First-principles data

Ba2Pt2Pd2As3 [I-4m2, no. 119], with the lattice vectors of Ba2Pt2Pd2P3
functional: r²SCAN
elastic constant C44: 44.43 GPa
Poisson's ratio (Hill average): 0.358
longitudinal speed of sound in a polycrystal: 4.474 km/s
transverse speed of sound in a polycrystal: 2.103 km/s
elastic Debye temperature: 258.2 K

Ca3Mg6Sb2NAs3 [P31m]
functional: PET-MAD-S 1.6 (machine-learned potential)
elastic constant C44: 29.03 GPa
Poisson's ratio (Hill average): 0.216
longitudinal speed of sound in a polycrystal: 4.900 km/s
transverse speed of sound in a polycrystal: 2.949 km/s
elastic Debye temperature: 336.1 K

FeRhPd [P4/nmm, no. 129]
functional: MACE-MPA-0 (machine-learned potential)
elastic constant C44: 95.80 GPa
Poisson's ratio (Hill average): 0.316
longitudinal speed of sound in a polycrystal: 5.181 km/s
transverse speed of sound in a polycrystal: 2.686 km/s
elastic Debye temperature: 370.2 K

WO2 [Fm-3m]
functional: vdW-DF2
elastic constant C44: 75.96 GPa
Poisson's ratio (Hill average): 0.388

Sr2IrPt3In4 [P-4m2, no. 115]
functional: PET-OMAD-S (machine-learned potential)
elastic constant C44: 7.31 GPa
Poisson's ratio (Hill average): 0.433
longitudinal speed of sound in a polycrystal: 3.195 km/s
transverse speed of sound in a polycrystal: 1.097 km/s
elastic Debye temperature: 131.7 K

Sr6CSCl6 [P4/mmm, no. 123]
functional: SevenNet-0 (machine-learned potential)
elastic constant C44: 12.23 GPa
Poisson's ratio (Hill average): 0.288
longitudinal speed of sound in a polycrystal: 4.527 km/s
transverse speed of sound in a polycrystal: 2.470 km/s
elastic Debye temperature: 265.1 K

Rb5RhSeO2 [P4/mmm, no. 123]
functional: PBEsol
elastic constant C44: 7.56 GPa
largest spin moment on one atom: 1.299 μB
Poisson's ratio (Hill average): 0.297
longitudinal speed of sound in a polycrystal: 3.134 km/s
transverse speed of sound in a polycrystal: 1.682 km/s
elastic Debye temperature: 177.0 K

HfMnCoSn [F-43m], on the lattice of TiMnCoSn
functional: BEEF-vdW
elastic constant C44: 130.6 GPa
largest spin moment on one atom: 0.000 μB
Poisson's ratio (Hill average): 0.275
longitudinal speed of sound in a polycrystal: 5.800 km/s
transverse speed of sound in a polycrystal: 3.232 km/s
elastic Debye temperature: 444.1 K

CrW3C2N2 [P3m1, no. 156]
functional: MACE-MPA-0 (machine-learned potential)
elastic constant C44: 155.5 GPa
Poisson's ratio (Hill average): 0.310
longitudinal speed of sound in a polycrystal: 6.794 km/s
transverse speed of sound in a polycrystal: 3.564 km/s
elastic Debye temperature: 555.0 K

Zr4AlSiC2 [P-6m2]
functional: SevenNet-l3i5 (machine-learned potential)
elastic constant C44: 81.70 GPa
Poisson's ratio (Hill average): 0.274
longitudinal speed of sound in a polycrystal: 6.472 km/s
transverse speed of sound in a polycrystal: 3.610 km/s
elastic Debye temperature: 465.4 K

MnFeCo3Pd3 [P4mm, no. 99]
functional: MACE-MPA-0 (machine-learned potential)
elastic constant C44: 96.46 GPa
Poisson's ratio (Hill average): 0.318
longitudinal speed of sound in a polycrystal: 5.097 km/s
transverse speed of sound in a polycrystal: 2.634 km/s
elastic Debye temperature: 370.6 K

Ca3Cu2Be2P4 [P-3m1, no. 164]
functional: PET-OMAD-S (machine-learned potential)
elastic constant C44: 44.90 GPa
Poisson's ratio (Hill average): 0.227
longitudinal speed of sound in a polycrystal: 6.558 km/s
transverse speed of sound in a polycrystal: 3.896 km/s
elastic Debye temperature: 499.5 K

Sr3BiO6 [R-3, no. 148]
functional: MACE-MPA-0 (machine-learned potential)
elastic constant C44: 30.10 GPa
Poisson's ratio (Hill average): 0.283
longitudinal speed of sound in a polycrystal: 4.584 km/s
transverse speed of sound in a polycrystal: 2.519 km/s
elastic Debye temperature: 323.4 K

CaIn2Bi2 [P63/mmc, no. 194]
functional: HSE06
elastic constant C44: 19.01 GPa
Poisson's ratio (Hill average): 0.264
longitudinal speed of sound in a polycrystal: 3.071 km/s
transverse speed of sound in a polycrystal: 1.740 km/s
elastic Debye temperature: 177.1 K

Y2Sn [P4/nmm]
functional: PET-MAD-S 1.6 (machine-learned potential)
elastic constant C44: 31.04 GPa
Poisson's ratio (Hill average): 0.246
longitudinal speed of sound in a polycrystal: 4.275 km/s
transverse speed of sound in a polycrystal: 2.482 km/s
elastic Debye temperature: 265.9 K

KAgTlAlS4 [I-4, no. 82]
functional: PET-OMat-S (machine-learned potential)
elastic constant C44: 12.07 GPa
Poisson's ratio (Hill average): 0.399
longitudinal speed of sound in a polycrystal: 3.571 km/s
transverse speed of sound in a polycrystal: 1.464 km/s
elastic Debye temperature: 164.5 K